Relaxed structures from a DFT study of Y in place of Hf at the 180° domain wall on (010) in polar orthorhombic (Pca21) Hf0.5Zr0.5O2

They can include metastable forms and reference structures, such as a clean host or a free molecule. Learned potentials proposed many of the starting structures, and made any amorphous part.

The defect with the wall at one place (Hf35O144YZr36, charge -1), relaxed in r2SCAN+rVV10:
216
Lattice="5.0963 5.1984 0 -5.0963 5.1984 0 -0.0008 0.0003 45.0841" pbc="T T T"
O 1.246 3.757 0.01
O -1.282 4.049 0.026
O 3.814 4.049 0.026
O -3.876 6.266 0.021
O 1.22 6.266 0.021
O 1.246 8.955 0.01
Hf 0.013 2.534 1.191
Zr -2.498 5.294 1.21
Zr 2.599 5.294 1.211
Hf 0.013 7.732 1.191
O -0.781 0.798 2.247
O 1.763 1.938 2.211
O -0.781 5.997 2.248
O 1.763 7.137 2.211
O -0.861 3.429 2.78
O -3.412 4.506 2.826
O 1.684 4.506 2.826
O -0.861 8.628 2.78
Zr -2.595 2.774 3.848
Zr 2.501 2.774 3.848
Hf -0.049 5.084 3.865
Hf -0.048 10.282 3.866
O -1.294 1.435 4.84
O -3.858 6.428 4.838
O 1.238 6.428 4.837
O -1.294 6.633 4.84
O 1.241 3.838 5.214
O -1.29 4.023 5.213
O 3.806 4.023 5.213
O 1.241 9.037 5.214
Hf -0.031 2.473 6.185
Zr -2.578 5.386 6.192
Zr 2.519 5.386 6.192
Hf -0.03 7.671 6.185
O 1.802 1.963 7.16
O -0.736 5.944 7.185
O 4.36 5.944 7.185
O 1.802 7.162 7.159
O -0.736 3.346 7.859
O -3.295 4.561 7.885
O 1.802 4.561 7.885
O -0.736 8.544 7.859
Zr -2.575 2.786 8.856
Zr 2.521 2.786 8.856
Hf -0.028 5.072 8.863
Hf -0.029 10.271 8.863
O -1.284 1.424 9.831
O -3.85 6.437 9.829
O 1.246 6.437 9.829
O -1.284 6.623 9.831
O 1.241 3.83 10.207
O -1.291 4.033 10.204
O 3.805 4.033 10.204
O 1.241 9.029 10.207
Hf -0.041 2.484 11.183
Zr -2.588 5.374 11.199
Zr 2.508 5.374 11.2
Hf -0.041 7.682 11.182
O 1.697 1.91 12.216
O 1.697 7.109 12.216
O -0.848 6.024 12.261
O 4.248 6.025 12.261
O -0.77 3.397 12.799
O -3.323 4.538 12.834
O 1.773 4.538 12.834
O -0.77 8.596 12.798
Zr -2.488 2.696 13.838
Zr 2.608 2.696 13.838
Hf 0.023 5.134 13.857
Hf 0.024 10.332 13.857
O -1.264 1.453 15.016
O 1.229 3.667 15.025
O -3.832 6.355 15.03
O 1.264 6.355 15.03
O -1.264 6.652 15.015
O 1.229 8.865 15.025
O -1.303 4.142 15.058
O 3.793 4.142 15.058
Hf -0.068 2.66 16.254
Zr -2.66 5.12 16.281
Zr 2.437 5.12 16.281
Hf -0.069 7.858 16.254
O -1.794 3.285 17.253
O 0.752 4.38 17.295
O -1.794 8.484 17.252
O 0.75 9.58 17.293
O 0.9 1.733 17.77
O -1.647 5.932 17.82
O 3.449 5.931 17.822
O 0.901 6.931 17.769
Hf 0.038 0.118 18.921
Hf 0.038 5.318 18.92
Zr -2.511 7.629 18.903
Zr 2.586 7.626 18.904
O 1.274 3.762 19.87
O -1.259 3.981 19.862
O 3.836 3.981 19.861
O 1.274 8.958 19.864
O -1.241 1.363 20.24
O -3.805 6.382 20.232
O 1.291 6.378 20.233
O -1.241 6.562 20.236
Hf 0.021 2.734 21.241
Zr -2.53 5.014 21.249
Hf 0.022 7.932 21.241
Zr 2.569 5.013 21.253
O -1.823 3.229 22.172
O -4.392 4.481 22.186
O 0.717 4.469 22.208
O -1.822 8.426 22.173
O 0.75 1.859 22.889
O -1.78 5.84 22.915
O 3.311 5.832 22.925
O 0.758 7.051 22.884
Hf 0.066 0.135 23.924
Hf 0.058 5.346 23.924
Zr -2.489 7.607 23.916
Zr 2.619 7.603 23.915
O 1.321 3.808 24.837
O -1.212 3.939 24.825
O 1.329 8.998 24.769
O -1.212 9.133 24.833
O -3.76 6.409 25.236
O -1.2 1.331 25.273
O 1.327 6.422 25.258
O -1.207 6.543 25.253
Hf 0.063 2.75 26.227
Zr -2.482 4.995 26.23
Zr 2.591 5.005 26.234
Hf 0.065 7.954 26.214
O -4.29 4.46 27.072
O -1.781 3.227 27.181
O 0.691 4.531 27.155
O -1.762 8.471 27.202
O 0.806 1.955 27.874
O 3.117 5.859 27.943
O -1.82 5.832 27.951
O 0.662 7.128 27.956
Y 0.03 0.113 28.887
Hf 0.047 5.348 28.903
Zr -2.498 7.604 28.922
Zr 2.578 7.615 28.918
O 1.289 3.829 29.844
O -1.223 3.946 29.86
O 1.341 8.949 29.948
O -1.282 9.075 29.938
O -1.28 1.377 30.331
O 1.284 6.39 30.287
O -1.216 6.509 30.296
O -3.748 6.478 30.359
Hf 0.039 2.743 31.209
Zr -2.514 5.009 31.223
Zr 2.577 5.007 31.222
Hf 0.026 7.927 31.229
O -1.805 3.253 32.23
O -4.391 4.478 32.237
O 0.72 4.469 32.23
O -1.816 8.434 32.248
O 0.703 7.073 32.947
O 0.673 1.892 32.965
O -1.841 5.827 32.973
O 3.246 5.823 32.976
Hf 0.007 0.143 33.9
Hf 0.012 5.338 33.899
Zr -2.544 7.605 33.9
Zr 2.567 7.608 33.889
O 1.281 3.802 34.883
O -1.248 3.948 34.885
O 3.847 3.948 34.888
O 1.284 8.996 34.878
O -1.27 1.354 35.298
O -3.835 6.389 35.3
O 1.263 6.392 35.293
O -1.267 6.549 35.295
Hf 0.013 2.737 36.211
Zr -2.535 5.009 36.216
Zr 2.56 5.013 36.217
Hf 0.015 7.936 36.208
O -1.825 3.241 37.214
O 0.713 4.455 37.241
O -1.825 8.439 37.214
O 0.714 9.652 37.24
O 0.681 1.87 37.926
O -1.855 5.83 37.95
O 0.683 7.067 37.923
O 3.243 5.83 37.951
Hf -0.012 0.133 38.89
Hf -0.013 5.332 38.89
Zr -2.562 7.613 38.881
Zr 2.534 7.612 38.883
O 1.257 3.78 39.893
O -1.274 3.962 39.89
O 3.822 3.962 39.89
O 1.257 8.978 39.893
O -1.29 1.379 40.265
O -3.854 6.36 40.261
O 1.243 6.36 40.261
O -1.29 6.578 40.265
Hf 0.007 2.717 41.211
Zr -2.542 5.028 41.228
Zr 2.554 5.028 41.228
Hf 0.007 7.916 41.211
O -1.689 3.322 42.298
O -4.238 4.341 42.349
O 0.858 4.341 42.349
O -1.689 8.52 42.298
O 0.726 1.788 42.84
O 0.726 6.987 42.839
O -1.819 5.876 42.88
O 3.277 5.876 42.88
Zr 2.421 2.517 43.855
Hf -0.085 5.262 43.88
Hf 5.011 5.262 43.88
Zr 2.421 7.715 43.854
O -1.313 1.541 45.072
O -1.313 6.74 45.072

The defect with the wall at one place (Hf35O144YZr36, charge -1), relaxed in r2SCAN+rVV10:
216
Lattice="5.0963 5.1984 0 -5.0963 5.1984 0 -0.0008 0.0003 45.0841" pbc="T T T"
O -3.84 6.252 0.008
O 1.257 6.252 0.009
Hf 0.021 2.537 1.204
Zr -2.484 5.275 1.233
Zr 2.613 5.275 1.233
Hf 0.021 7.735 1.204
O -0.797 0.816 2.244
O 1.747 1.912 2.202
O -0.799 6.016 2.245
O 1.747 7.111 2.204
O -0.95 3.465 2.719
O -0.948 8.663 2.72
O -3.497 4.465 2.772
O 1.599 4.464 2.771
Zr -2.635 2.769 3.855
Zr 2.463 2.767 3.854
Hf -0.086 5.077 3.872
Hf -0.086 10.277 3.873
O -1.323 1.438 4.815
O -3.884 6.415 4.812
O 1.211 6.415 4.813
O -1.322 6.634 4.821
O 1.192 3.833 5.187
O -1.34 4.017 5.184
O 3.756 4.014 5.182
O 1.192 9.033 5.191
Hf -0.07 2.464 6.192
Zr -2.617 5.383 6.204
Zr 2.482 5.382 6.2
Hf -0.07 7.662 6.192
O 1.773 1.97 7.124
O 4.344 5.916 7.136
O 1.775 7.167 7.123
O -0.766 5.927 7.159
O -0.807 3.345 7.835
O -0.798 8.537 7.841
O -3.36 4.564 7.876
O 1.731 4.556 7.865
Zr -2.668 2.793 8.866
Zr 2.441 2.79 8.867
Hf -0.107 5.051 8.875
Hf -0.115 10.261 8.875
O 3.718 6.597 9.72
O 1.163 1.263 9.784
O 1.163 6.458 9.774
O -1.371 6.588 9.788
O 1.158 3.853 10.204
O -1.376 3.974 10.209
O 3.71 3.987 10.187
O 1.151 9.066 10.225
Hf -0.114 2.442 11.165
Zr -2.64 5.392 11.185
Zr 2.433 5.401 11.181
Hf -0.112 7.646 11.178
O 4.242 5.936 12.022
O -0.738 5.865 12.105
O 1.733 7.17 12.131
O 1.713 1.925 12.152
O -0.854 8.441 12.825
O -0.711 3.267 12.906
O -3.166 4.538 12.895
O 1.772 4.565 12.901
Y -0.08 10.282 13.837
Zr -2.627 2.782 13.869
Zr 2.448 2.792 13.873
Hf -0.097 5.048 13.854
O 1.173 6.45 14.81
O -1.339 6.567 14.794
O 1.233 1.321 14.888
O -1.39 1.447 14.899
O 1.167 3.887 15.245
O -1.334 4.006 15.238
O 3.698 3.917 15.31
O 1.231 9.019 15.282
Hf -0.076 2.469 16.18
Zr -2.627 5.389 16.172
Zr 2.464 5.387 16.173
Hf -0.089 7.653 16.159
O 1.767 1.962 17.198
O -0.77 5.927 17.18
O 4.341 5.918 17.187
O 1.755 7.143 17.18
O -0.753 3.323 17.897
O -3.296 4.574 17.927
O 1.791 4.569 17.923
O -0.722 8.504 17.915
Zr -2.618 2.788 18.84
Hf -0.062 5.059 18.85
Zr 2.494 2.791 18.851
Hf -0.057 10.253 18.851
O 1.2 1.25 19.838
O -1.334 1.4 19.828
O 1.197 6.449 19.835
O -1.331 6.594 19.833
O 1.217 3.848 20.246
O -1.313 4.005 20.243
O 1.22 9.043 20.249
O 3.785 4.007 20.251
Hf -0.064 2.46 21.158
Zr -2.61 5.384 21.167
Zr 2.486 5.387 21.166
Hf -0.063 7.659 21.162
O 1.776 1.957 22.163
O -0.762 5.941 22.191
O 4.333 5.942 22.19
O 1.775 7.155 22.164
O -0.733 3.329 22.874
O -3.292 4.567 22.901
O 1.805 4.567 22.9
O -0.731 8.526 22.877
Zr -2.584 2.784 23.833
Zr 2.512 2.784 23.832
Hf -0.037 5.064 23.841
Hf -0.038 10.264 23.84
O -1.307 1.418 24.843
O -3.872 6.435 24.84
O 1.224 6.435 24.84
O -1.307 6.616 24.843
O 1.24 3.819 25.215
O -1.293 4.036 25.211
O 3.803 4.036 25.212
O 1.24 9.018 25.216
Hf -0.057 2.48 26.161
Zr -2.604 5.369 26.178
Zr 2.492 5.369 26.178
Hf -0.057 7.679 26.161
O 1.641 1.877 27.247
O 1.641 7.076 27.247
O -0.907 6.055 27.298
O 4.19 6.055 27.298
O -0.775 3.409 27.79
O -3.325 4.522 27.831
O 1.771 4.521 27.831
O -0.775 8.608 27.79
Zr -2.471 2.681 28.805
Zr 2.626 2.681 28.805
Hf 0.035 5.134 28.831
Hf 0.035 10.333 28.831
O -1.293 1.441 30.043
O 1.263 3.656 30.022
O -1.293 6.639 30.043
O 1.263 8.855 30.022
O -1.269 4.13 30.056
O 3.828 4.13 30.056
O -3.862 6.347 30.06
O 1.235 6.347 30.06
Hf -0.062 2.663 31.226
Zr -2.647 5.102 31.245
Zr 2.449 5.102 31.245
Hf -0.062 7.861 31.226
O -1.811 3.258 32.246
O -1.811 8.457 32.246
O 0.734 4.398 32.282
O 0.734 9.596 32.282
O 0.815 1.767 32.814
O 0.815 6.965 32.814
O -1.731 5.889 32.86
O 3.365 5.889 32.86
Hf 0.001 0.113 33.9
Hf 0.001 5.311 33.9
Zr -2.549 7.621 33.883
Zr 2.548 7.621 33.883
O 1.247 3.761 34.875
O -1.285 3.967 34.872
O 3.811 3.967 34.872
O 1.247 8.96 34.875
O -1.288 1.358 35.249
O -3.854 6.372 35.247
O 1.243 6.372 35.247
O -1.288 6.557 35.248
Hf -0.017 2.724 36.22
Zr -2.566 5.009 36.227
Zr 2.53 5.009 36.227
Hf -0.017 7.922 36.22
O -1.849 3.233 37.194
O 0.689 4.451 37.22
O -1.849 8.432 37.194
O 0.689 9.65 37.22
O 0.689 1.85 37.893
O -1.848 5.834 37.919
O 3.248 5.834 37.919
O 0.689 7.049 37.893
Hf -0.019 0.124 38.898
Hf -0.019 5.322 38.898
Zr -2.568 7.609 38.891
Zr 2.528 7.609 38.891
O 1.237 3.772 39.865
O -1.294 3.957 39.864
O 3.802 3.957 39.864
O 1.237 8.97 39.866
O -1.288 1.366 40.241
O -3.852 6.362 40.239
O 1.244 6.362 40.239
O -1.288 6.564 40.241
Hf -0.006 2.712 41.217
Zr -2.555 5.021 41.235
Zr 2.541 5.021 41.234
Hf -0.006 7.911 41.217
O -1.744 3.287 42.251
O 0.802 4.37 42.296
O -1.744 8.485 42.251
O 0.802 9.568 42.297
O 0.724 1.798 42.832
O 0.724 6.997 42.833
O -1.82 5.858 42.868
O 3.276 5.858 42.868
Zr 2.441 2.501 43.873
Hf -0.071 5.261 43.892
Hf 5.025 5.261 43.892
Zr 2.44 7.699 43.873
O 1.215 3.742 45.049
O 1.215 8.941 45.05
O -1.277 1.53 45.059
O -1.313 4.041 45.065
O 3.783 4.041 45.065
O -1.276 6.728 45.06

The defect with the wall at one place (Hf35O144YZr36, charge -1), relaxed in r2SCAN+rVV10:
216
Lattice="5.0963 5.1984 0 -5.0963 5.1984 0 -0.0008 0.0003 45.0841" pbc="T T T"
O -1.276 4.046 0.006
O 3.82 4.046 0.006
O -3.844 6.265 0.015
O 1.252 6.265 0.015
Hf 0.036 2.537 1.193
Zr -2.473 5.291 1.215
Zr 2.624 5.291 1.215
Hf 0.037 7.736 1.193
O -0.764 0.805 2.242
O 1.781 1.936 2.204
O -0.764 6.004 2.242
O 1.781 7.134 2.204
O -0.865 3.443 2.758
O -3.414 4.497 2.806
O 1.682 4.497 2.806
O -0.865 8.642 2.758
Zr -2.582 2.774 3.849
Zr 2.514 2.774 3.849
Hf -0.036 5.086 3.866
Hf -0.036 10.284 3.866
O -1.276 1.44 4.83
O -3.84 6.426 4.827
O 1.256 6.426 4.827
O -1.276 6.638 4.83
O 1.25 3.839 5.201
O -1.281 4.024 5.199
O 3.815 4.024 5.199
O 1.25 9.038 5.201
Hf -0.016 2.474 6.186
Zr -2.563 5.387 6.194
Zr 2.533 5.387 6.194
Hf -0.016 7.672 6.186
O 1.816 1.966 7.149
O 1.816 7.164 7.149
O -0.722 0.745 7.174
O -0.721 5.943 7.174
O -0.731 3.35 7.847
O -0.731 8.549 7.846
O -3.289 4.559 7.872
O 1.807 4.559 7.872
Zr -2.567 2.786 8.858
Zr 2.529 2.786 8.858
Hf -0.021 5.074 8.864
Hf -0.02 10.272 8.864
O -1.271 1.426 9.82
O -3.837 6.437 9.817
O 1.26 6.437 9.818
O -1.271 6.625 9.818
O 1.245 3.833 10.196
O -1.287 4.032 10.194
O 3.809 4.032 10.193
O 1.245 9.031 10.195
Hf -0.032 2.485 11.184
Zr -2.579 5.375 11.201
Zr 2.517 5.374 11.202
Hf -0.032 7.683 11.184
O 1.717 1.918 12.199
O -0.829 6.016 12.242
O 4.265 6.018 12.246
O 1.715 7.115 12.201
O -0.767 3.395 12.792
O -3.322 4.538 12.823
O 1.773 4.539 12.827
O -0.77 8.594 12.79
Zr -2.488 2.697 13.842
Zr 2.604 2.7 13.844
Hf 0.023 5.135 13.86
Hf 0.023 10.33 13.859
O -1.248 1.458 15.002
O 1.218 3.67 15.021
O -1.315 4.148 15.05
O 3.78 4.147 15.048
O -3.815 6.356 15.007
O 1.28 6.352 15.015
O -1.247 6.658 14.995
O 1.219 8.863 15.012
Hf -0.069 2.66 16.257
Zr -2.666 5.124 16.287
Zr 2.433 5.122 16.291
Hf -0.067 7.856 16.257
O -1.797 3.286 17.241
O -1.794 8.483 17.24
O 0.754 4.372 17.298
O 0.737 9.586 17.265
O 0.927 1.72 17.747
O 0.931 6.917 17.749
O -1.619 5.937 17.805
O 3.472 5.93 17.816
Hf 0.062 0.114 18.924
Hf 0.054 5.327 18.926
Zr -2.495 7.624 18.904
Zr 2.615 7.617 18.905
O -1.234 3.969 19.847
O 1.305 8.961 19.795
O 1.301 3.774 19.866
O 3.862 3.964 19.856
O -3.78 6.391 20.211
O 1.306 6.403 20.239
O -1.226 6.56 20.234
O -1.219 1.346 20.255
Hf 0.042 2.744 21.242
Zr -2.504 5.004 21.244
Zr 2.572 5.009 21.247
Hf 0.046 7.948 21.228
O -4.297 4.454 22.088
O -1.787 3.234 22.198
O 0.687 4.523 22.174
O -1.764 8.477 22.22
O 0.814 1.942 22.869
O 3.125 5.869 22.943
O -1.814 5.839 22.951
O 0.668 7.12 22.957
Y 0.023 0.112 23.898
Hf 0.042 5.345 23.916
Zr -2.502 7.605 23.933
Zr 2.571 7.616 23.928
O 1.282 3.825 24.855
O -1.231 3.948 24.871
O 1.333 8.948 24.959
O -1.289 9.076 24.95
O -1.287 1.378 25.34
O 1.278 6.388 25.296
O -1.222 6.51 25.303
O -3.754 6.478 25.367
Hf 0.034 2.742 26.221
Zr -2.521 5.009 26.236
Zr 2.571 5.008 26.235
Hf 0.02 7.927 26.242
O -1.812 3.252 27.239
O 0.714 4.471 27.24
O 0.698 9.677 27.246
O -1.823 8.433 27.258
O 0.671 1.892 27.975
O -1.843 5.827 27.983
O 3.244 5.823 27.987
O 0.701 7.074 27.957
Hf 0.006 0.145 28.913
Hf 0.012 5.339 28.912
Zr -2.544 7.604 28.913
Zr 2.567 7.608 28.903
O 1.281 3.804 29.89
O -1.248 3.946 29.891
O 3.846 3.946 29.895
O 1.283 8.998 29.885
O -1.269 1.351 30.31
O -3.833 6.393 30.312
O 1.264 6.395 30.304
O -1.265 6.545 30.307
Hf 0.013 2.74 31.222
Zr -2.536 5.008 31.226
Zr 2.559 5.011 31.227
Hf 0.014 7.939 31.219
O -1.84 3.233 32.212
O 0.697 4.466 32.238
O -1.841 8.431 32.211
O 0.698 9.663 32.238
O 0.68 1.878 32.943
O 0.681 7.075 32.94
O -1.856 5.823 32.967
O 3.241 5.823 32.968
Hf 0.003 0.141 33.904
Hf 0.002 5.34 33.905
Zr -2.546 7.606 33.895
Zr 2.55 7.605 33.896
O 1.272 3.798 34.873
O -1.26 3.945 34.871
O 3.836 3.945 34.871
O 1.272 8.996 34.873
O -1.273 1.35 35.288
O -3.837 6.392 35.285
O 1.26 6.393 35.285
O -1.273 6.549 35.287
Hf 0.007 2.737 36.211
Zr -2.542 5.009 36.218
Zr 2.554 5.009 36.218
Hf 0.007 7.936 36.211
O -1.834 3.239 37.2
O 0.702 4.46 37.226
O -1.834 8.437 37.201
O 0.703 9.658 37.227
O 0.684 1.87 37.915
O -1.853 5.83 37.94
O 3.243 5.83 37.941
O 0.684 7.068 37.915
Hf -0.009 0.134 38.892
Hf -0.008 5.332 38.892
Zr -2.558 7.612 38.884
Zr 2.539 7.612 38.884
O 1.258 3.782 39.878
O -1.273 3.961 39.876
O 3.823 3.961 39.876
O 1.258 8.981 39.878
O -1.28 1.375 40.255
O -3.844 6.366 40.251
O 1.252 6.366 40.251
O -1.28 6.574 40.255
Hf 0.012 2.719 41.21
Zr -2.537 5.028 41.228
Zr 2.559 5.028 41.228
Hf 0.012 7.918 41.21
O -1.706 3.306 42.272
O -4.256 4.36 42.32
O 0.84 4.36 42.32
O -1.706 8.505 42.272
O 0.735 1.801 42.838
O 0.735 6.999 42.837
O -1.81 5.866 42.876
O 3.287 5.866 42.876
Hf -0.064 0.068 43.884
Zr 2.445 2.513 43.861
Hf -0.064 5.267 43.884
Zr 2.445 7.711 43.861
O -1.281 1.539 45.064
O 1.251 3.758 45.073
O -1.281 6.737 45.064
O 1.251 8.956 45.073

The defect with the wall at one place (Hf35O144YZr36, charge -1), relaxed in r2SCAN+rVV10:
216
Lattice="5.0963 5.1984 0 -5.0963 5.1984 0 -0.0008 0.0003 45.0841" pbc="T T T"
O 1.238 3.755 -0.004
O -1.29 4.041 0.01
O 3.806 4.041 0.01
O -3.861 6.262 0.017
O 1.235 6.261 0.017
O 1.238 8.954 -0.004
Hf 0.025 2.53 1.195
Zr -2.487 5.288 1.216
Zr 2.61 5.288 1.216
Hf 0.025 7.728 1.195
O -0.769 0.794 2.244
O 1.775 1.933 2.206
O -0.769 5.992 2.244
O 1.775 7.132 2.206
O -0.861 3.432 2.769
O -3.411 4.494 2.815
O 1.685 4.494 2.815
O -0.861 8.63 2.769
Zr -2.583 2.768 3.853
Zr 2.513 2.768 3.853
Hf -0.037 5.079 3.87
Hf -0.037 10.277 3.87
O -1.275 1.431 4.833
O -3.839 6.421 4.829
O 1.258 6.421 4.829
O -1.275 6.629 4.833
O 1.253 3.836 5.209
O -1.278 4.014 5.207
O 3.818 4.014 5.207
O 1.253 9.034 5.209
Hf -0.009 2.463 6.189
Zr -2.557 5.383 6.196
Zr 2.539 5.383 6.196
Hf -0.009 7.662 6.189
O 1.837 1.966 7.145
O 1.837 7.164 7.146
O -0.7 0.728 7.171
O -0.7 5.927 7.171
O -0.711 3.337 7.859
O -3.27 4.557 7.884
O 1.827 4.557 7.884
O -0.711 8.535 7.859
Zr -2.558 2.785 8.864
Zr 2.538 2.785 8.864
Hf -0.011 5.06 8.87
Hf -0.011 10.258 8.87
O -1.262 1.405 9.803
O -3.826 6.444 9.8
O 1.271 6.444 9.801
O -1.261 6.603 9.803
O 1.26 3.849 10.213
O -1.272 4 10.212
O 3.824 4 10.211
O 1.26 9.047 10.214
Hf -0.001 2.457 11.179
Zr -2.549 5.387 11.188
Zr 2.547 5.387 11.188
Hf -0.001 7.656 11.179
O 1.851 1.968 12.126
O 1.85 7.165 12.128
O -0.686 0.725 12.152
O -0.687 5.925 12.155
O -0.689 3.334 12.845
O -0.689 8.532 12.844
O -3.249 4.558 12.871
O 1.847 4.557 12.871
Zr -2.539 2.78 13.857
Zr 2.558 2.78 13.856
Hf 0.009 5.062 13.861
Hf 0.008 10.262 13.861
O -1.241 1.414 14.797
O -3.804 6.435 14.799
O 1.293 6.432 14.802
O -1.238 6.612 14.803
O 1.275 3.832 15.191
O -1.258 4.015 15.186
O 3.837 4.013 15.183
O 1.273 9.031 15.19
Hf 0.004 2.471 16.182
Zr -2.54 5.374 16.194
Zr 2.556 5.367 16.195
Hf 0.005 7.668 16.181
O -0.747 0.777 17.186
O 1.787 1.926 17.169
O -0.754 5.983 17.213
O 1.786 7.117 17.17
O -0.723 3.39 17.793
O -3.27 4.519 17.816
O 1.817 4.525 17.83
O -0.729 8.583 17.786
Zr -2.478 2.722 18.839
Zr 2.626 2.718 18.846
Hf 0.057 10.303 18.847
Hf 0.057 5.098 18.862
O -1.103 1.504 19.869
O -3.679 6.315 19.904
O 1.404 6.327 19.937
O -1.122 6.693 19.927
O 1.219 8.873 20.042
O 1.239 3.671 20.072
O -1.289 4.121 20.114
O 3.803 4.14 20.083
Hf -0.042 2.599 21.301
Zr -2.586 5.23 21.297
Zr 2.505 5.203 21.298
Hf -0.015 7.799 21.313
O 3.722 6.377 22.439
O 1.262 1.552 22.497
O -3.752 4.06 22.472
O 1.26 4.17 22.524
O -1.313 6.269 22.542
O -1.309 8.826 22.506
O -1.208 3.676 22.591
O 1.179 6.707 22.585
Y -0.023 0.035 23.796
Hf -0.015 5.216 23.802
Zr -2.551 7.773 23.828
Zr 2.549 7.791 23.772
O 1.187 3.716 24.941
O 3.716 4.021 25.017
O -1.312 4.102 25.001
O 1.261 8.861 25.002
O -1.346 6.624 25.115
O -1.408 1.467 25.158
O 1.146 6.319 25.163
O -3.873 6.432 25.24
Hf -0.089 2.704 26.225
Zr -2.656 5.072 26.24
Zr 2.437 5.065 26.236
Hf -0.09 7.894 26.22
O -1.866 3.268 27.265
O 0.675 4.429 27.277
O -1.867 8.451 27.271
O 0.652 9.645 27.264
O 0.667 1.846 27.922
O -1.845 5.866 27.925
O 3.244 5.86 27.926
O 0.695 7.029 27.888
Hf -0.057 0.133 28.902
Hf -0.053 5.331 28.9
Zr -2.609 7.622 28.896
Zr 2.499 7.62 28.888
O 1.212 3.791 29.899
O -1.317 3.962 29.896
O 3.776 3.963 29.899
O 1.213 8.986 29.888
O -3.905 6.383 30.297
O 1.19 6.386 30.286
O -1.339 6.559 30.288
O 3.756 6.559 30.291
Hf -0.055 2.735 31.22
Zr -2.604 5.015 31.224
Zr 2.49 5.017 31.226
Hf -0.055 7.935 31.217
O -1.897 3.237 32.213
O 0.641 4.461 32.242
O -1.896 8.437 32.214
O 0.642 9.659 32.24
O 0.631 1.875 32.936
O 0.633 7.072 32.932
O -1.904 5.827 32.96
O 3.192 5.826 32.962
Hf -0.05 0.14 33.902
Hf -0.05 5.34 33.902
Zr -2.599 7.607 33.893
Zr 2.498 7.607 33.893
O 1.222 3.797 34.875
O -1.31 3.946 34.872
O 3.786 3.946 34.873
O 1.222 8.995 34.874
O -1.323 1.352 35.286
O -3.887 6.39 35.283
O 1.209 6.391 35.283
O -1.323 6.551 35.285
Hf -0.04 2.736 36.211
Zr -2.59 5.011 36.218
Zr 2.507 5.011 36.218
Hf -0.04 7.934 36.211
O -1.877 3.24 37.202
O 0.66 4.458 37.228
O -1.877 8.439 37.203
O 0.66 9.656 37.228
O 0.645 1.87 37.915
O -1.891 5.83 37.941
O 3.205 5.829 37.941
O 0.645 7.068 37.915
Hf -0.045 0.134 38.892
Hf -0.046 5.332 38.892
Zr -2.594 7.611 38.885
Zr 2.502 7.611 38.885
O 1.225 3.782 39.88
O -1.306 3.96 39.879
O 3.79 3.96 39.879
O 1.225 8.98 39.88
O -1.314 1.376 40.257
O -3.878 6.364 40.253
O 1.218 6.364 40.253
O -1.314 6.574 40.257
Hf -0.017 2.717 41.212
Zr -2.567 5.028 41.229
Zr 2.529 5.028 41.229
Hf -0.017 7.915 41.212
O -1.733 3.307 42.275
O 0.813 4.359 42.322
O -1.733 8.505 42.275
O 0.813 9.557 42.322
O 0.713 1.801 42.84
O 0.713 7 42.84
O -1.832 5.864 42.879
O 3.265 5.865 42.879
Zr 2.426 2.509 43.864
Hf -0.085 5.265 43.886
Hf 5.011 5.265 43.886
Zr 2.426 7.707 43.864
O -1.298 1.535 45.068
O -1.298 6.734 45.068
